Calculated properties

Within DD-PBE0 on HSE06 geometries, interstitial Ni in wurtzite GaN (P63mc) (charge +1, spin 1/2, about Cs symmetry, nucleus: Ga with 4 N at 1.93 to 1.95 Å, 3.84 Å from the atom with the most spin) is found to have a ⁶⁹Ga nuclear quadrupole coupling eQV_zz/h of 8.12 MHz and an atomic spin population (Voronoi partitioning) of 0.001 electrons.